Computed values

WC predicts that a neutral vacant Na site in CsNa2H2F [#71] (30-atom supercell, referenced to the pure elements) (remark: doubtful: it includes the strain energy of another functional's geometry) has a formation energy of 2.8 eV.
DFT (LDA) gives neutral antisite Zn on the Mg sublattice (site 3 of 3) in Mg3CdZn2S6 [#8] (36-atom supercell, referenced to the pure elements) (remark: doubtful: it includes the strain energy of another functional's geometry) a formation energy of 1.1 eV.